Computed values

Formula; Symmetry; System; Functional; Result
CdLuBaPSe2; Cmcm; -; r2SCAN+rVV10; V/N 26 Å³/atom
CdHgP4; P21/c; -; HSE06; computed Eg 0.9 eV
Gd7Ba2Sb5Te4; I4/mmm; (0 0 1) face; r2SCAN; surface energy γ 0.3 J/m2
K2Nb5O8; P4/mmm; -; r2SCAN; "modulus of rigidity (G) 87 GPa; modulus of elasticity 210 GPa"